{"formula": "Al₆P₅As", "sg": "P4̄m2", "case": "P = 4 GPa", "xc": "PBE0@PBE", "computed VBM–CBM gap [eV]": 2.67}